* Ta(NtBu)(NEt2)3 adsorbed on Ru(0001), with a full layer of H in fcc hollows, intact molecule, surface coverage 0.63 nm^-2: r²SCAN+rVV10 (remark: not checked against measurements; at best metastable, as a reacted form is lower in r2SCAN+rVV10) E_slab+ads − E_slab − E_ads,free -1.29 eV
* Hacac adsorbed on Si-terminated CoSi2(111), Hacac: acetylacetone (enol): r²SCAN+rVV10//rev-vdW-DF2 (remark: the same calculation in rev-vdW-DF2 missed its lab check) chemisorption or physisorption energy (negative if bound) -1.16 eV, formation energy (gas-phase references: CH4, H2O, H2) 4.86 eV
* PCl3 on hydroxylated α-quartz SiO2(0001) with 9.7 geminal (Q2) silanols per nm², intact molecule, surface coverage 0.70 nm^-2: HSE06-D3//r²SCAN+rVV10 (remark: the same calculation in r2SCAN+rVV10 missed its lab check) E_slab+ads − E_slab − E_ads,free -0.37 eV
* GeCl4 adsorbed on bare TiN(100), coverage 0.86 per nm², intact: r²SCAN+rVV10 (remark: this method missed its lab check; partly dissociated, with a bond stretched by over 18%) E_slab+ads − E_slab − E_ads,free -4.45 eV
* B2H6 adsorbed on Mo(110)-(2×1)-O with 0.5 ML O in threefold hollows, intact molecule, surface coverage 0.89 nm^-2: r²SCAN+rVV10 (remark: not checked against measurements; at best metastable, as a reacted form is lower in r2SCAN+rVV10) E_slab+ads − E_slab − E_ads,free -0.46 eV
* AlCl3/m-HfO2(-111) (clean surface), intact molecule, surface coverage 0.76 nm^-2: RPA+rSE@PBEsol//r²SCAN+rVV10 (remark: not checked against measurements; counts from the monomer, though the vapour can be largely dimers) E_slab+ads − E_slab − E_ads,free -3.49 eV
* EtCOOH adsorbed on bare anatase TiO2(101), intact molecule, surface coverage 0.86 nm^-2: HSE06-D3//r²SCAN+rVV10 E_slab+ads − E_slab − E_ads,free -1.43 eV
* H2O* on Ir(211): r²SCAN+rVV10//rev-vdW-DF2 (remark: the same calculation in rev-vdW-DF2 missed its lab check) chemisorption or physisorption energy (negative if bound) -0.90 eV